First-principles data

| Crystal | Space group | System | Functional | Result |
|---|---|---|---|---|
| Y3AlSe2 | - | (001) thin film, thickness t ≈ 13 Å (ordered-cell indices), La substitution at the outermost Y sites | optPBE-vdW | electronic density of states near the Fermi level (within about 0.2 eV) 0.224 states/eV per atom |
| cubic TiVMoCo | F-43m | (110) surface plane, 8.4-Å-thick slab | HSE06 | electronic density of states near the Fermi level (within about 0.2 eV) 0.554 states/eV per atom |
| tetragonal NiCuTe | P4/nmm | - | SCAN+rVV10 | electronic density of states near the Fermi level (within about 0.2 eV) 0.465 states/eV per atom |
| tetragonal MnFeAl2 | I-4m2 | (100) surface plane, 7.2-Å-thick slab | r2SCAN | electronic density of states near the Fermi level (within about 0.2 eV) 0.421 states/eV per atom; spin polarization near EF -28.25 %; maximum site-projected spin moment 3.754 Bohr magnetons |